DFT results

crystal & system & theory & remark & infrared intensity (per cell, field normal to the surface) [km/mol] \\
\hline
(101)-oriented alpha-cristobalite SiO$_{2}$ with 4.9 Q3 Si-OH surface sites per nm² & band of the rock of CH3 bonded to Si (the highest in wavenumber of 3 such; 2 modes per cell) at the reacting site after the step O-H* + SiMe3(OMe) → O-SiMe2(OMe)* + CH4, 1.6 nm² cell & r2SCAN+rVV10 & not checked against measurements; the product may have lower forms & 21 \\